First-principles data

RaPo (space group Fm-3m) by r²SCAN+rVV10 shifted to the HSE06 gap -> long-wavelength limit of the optical refractive index n_∞ 2.47, ion-clamped dielectric constant 6.10, real refractive index (589 nm) 2.84, lowest photon energy with direct absorption coefficient α_dir ≥ 1 μm⁻¹ 2.25 eV, computed E_onset − E_g 0.04 eV, lowest photon energy with direct absorption coefficient α_dir ≥ 10 μm⁻¹ 2.55 eV
HoSb (space group Fm-3m) by r²SCAN+rVV10 -> ratio of absorption cross-section to particle volume for a small sphere suspended in water at wavelengths of 400 to 700 nm 12 μm²/μm³, ratio of absorption cross-section to particle volume for a small sphere suspended in water at wavelengths of 700 to 1350 nm 4.8 μm²/μm³
C10H7ClN4 (space group P-1) by r²SCAN+SOC -> spin splitting of the valence band 0.00 meV, linear-in-k valence-band spin-splitting parameter 0.00 eV Å, magnitude of the conduction-band spin splitting 0.00 meV, conduction-band spin-splitting coefficient α 0.00 eV Å
MnTa2(P2O7)3 (space group P2_1/c) by HSE06 -> computed minimum vertical gap between the valence and conduction bands 2.96 eV, computed fundamental gap including spin–orbit effects 2.81 eV
Y3Mg3ZnAl2 (space group P-62m) by r2SCAN -> formation enthalpy -0.37 eV/atom
RbK2RuO4 (space group I-4) by r²SCAN shifted to the HSE06 gap -> ordinary-ray index of refraction at a wavelength of 589 nm 2.07, refractive index at 589 nm for light polarized along c 1.76
Sr2IrPt3Sn4 (space group P-4m2) by r2SCAN -> formation enthalpy -0.76 eV/atom
Ba3NBr3 (space group C2/m) by r²SCAN+SOC -> spin splitting of the valence band 0.00 meV, linear-in-k valence-band spin-splitting parameter 0.00 eV Å, magnitude of the conduction-band spin splitting 0.00 meV, conduction-band spin-splitting coefficient α 0.00 eV Å
NbCo9Al2 (space group P4/mmm) by r2SCAN -> unscreened free-carrier plasma energy ħω_p 3.91 eV, minimum principal-axis bare plasma energy ħω_p,min 2.36 eV, position of the lowest plasmon resonance 16.72 eV, opaque-surface solar absorptance α_sol 40 %, visible light transmission (VLT) through a 10 nm film 20 %, spectral width of the hyperbolic regime 0.00 eV
CaLaRh2N2 (space group P-4m2) by r2SCAN -> elastic tensor component C11 340 GPa, elastic tensor component C12 81.1 GPa, elastic tensor component C13 62.0 GPa, elastic tensor component C33 137 GPa, elastic tensor component C44 34.2 GPa, elastic tensor component C66 26.1 GPa
MnRh2Ir8 (space group C2/m) by r2SCAN -> plasma frequency 4.83 eV, √⟨v_F²⟩ 3.69 ×10⁵ m/s, resistivity–mean free path product (ρλ) 8.53 ×10⁻¹⁶ Ω m², minimum plasma frequency 4.36 eV, largest principal value of ω_p 5.26 eV, electrical resistivity times electron mean free path (ρ·λ) for transport along the best axis 7.23 ×10⁻¹⁶ Ω m²
RbKCa2Sb2 (space group P4mm) by r²SCAN+rVV10 shifted to the HSE06 gap -> ordinary-ray index of refraction at a wavelength of 589 nm 2.80, refractive index at 589 nm for light polarized along c 2.81
KTaH2Cl8 (space group P-1) by HSE06 -> computed minimum vertical gap between the valence and conduction bands 4.11 eV, computed fundamental gap including spin–orbit effects 3.97 eV, computed min. direct gap (incl. SOC) 4.03 eV
B8 AlAs by r2SCAN -> magnitude of e²qQ/h at the As site 9.57 MHz, highest As NQR frequency 4.79 MHz
CsAgTeS3 (space group P2_1/c) by r²SCAN+rVV10 shifted to the HSE06 gap -> long-wavelength limit of the optical refractive index n_∞ 2.34, ion-clamped dielectric constant 5.48, real refractive index (589 nm) 2.50, long-wavelength Δn 0.269, Δn at 589 nm 0.348, Abbe number V_d 9.8
NaAgGaF6 (space group P4_2nm) by r²SCAN shifted to the HSE06 gap -> ordinary-ray index of refraction at a wavelength of 589 nm 1.70, refractive index at 589 nm for light polarized along c 1.57